Computed values

## Li5Cr3O8 in P1, transition: Curie
r²SCAN+U fit to orders, Monte Carlo results
Curie temperature T<sub>C</sub> by total-energy mapping: 90 K

## Ra3Fe2O7 in Ccce
r²SCAN+U fit to orders, Monte Carlo results
Curie temperature T<sub>C</sub> by total-energy mapping: 148 K

## KCrTe<sub>2</sub> in #227, transition: Curie
r²SCAN fit to orders, Monte Carlo results
Curie temperature T<sub>C</sub> by total-energy mapping: 378 K

## monoclinic lanthanum cobalt manganite
r²SCAN+U fit to orders, Monte Carlo results
Curie temperature T<sub>C</sub> by total-energy mapping: 268 K
expt.: Curie temperature 226 K (double perovskite)

## FeCrF<sub>6</sub> in #148, transition: Curie
r²SCAN+U fit to orders, Monte Carlo results
Curie temperature T<sub>C</sub> by total-energy mapping: 97 K

## manganese tribromide in #146, transition: Curie
r²SCAN+rVV10 fit to orders, Monte Carlo results
Curie temperature T<sub>C</sub> by total-energy mapping: 100 K

## K2Mn3F12 in R-3m, transition: Curie
r²SCAN+U fit to orders, Monte Carlo results
Curie temperature T<sub>C</sub> by total-energy mapping: 145 K

## Ac<sub>2</sub>NiMnO<sub>6</sub> in #225, transition: Curie
r²SCAN+U fit to orders, Monte Carlo results
Curie temperature T<sub>C</sub> by total-energy mapping: 347 K

## Fe<sub>2</sub>GaMoO<sub>6</sub> in #146, transition: Curie
r²SCAN+U fit to orders, Monte Carlo results
Curie temperature T<sub>C</sub> by total-energy mapping: 568 K

## Fe3O4 in Imma, transition: Curie
r²SCAN+U fit to orders, Monte Carlo results
Curie temperature T<sub>C</sub> by total-energy mapping: 683 K
expt.: Fe3O4 (Fd-3m): Curie temperature 860 K (bulk)

## K<sub>3</sub>Fe<sub>4</sub>Cl<sub>12</sub> in #1, transition: Curie
r²SCAN+U+rVV10 fit to orders, Monte Carlo results
Curie temperature T<sub>C</sub> by total-energy mapping: 223 K

## iron(II) fluoride in #12, transition: Curie
r²SCAN+U fit to orders, Monte Carlo results
Curie temperature T<sub>C</sub> by total-energy mapping: 50 K
expt.: FeF2 (amorphous): Curie temperature 21 K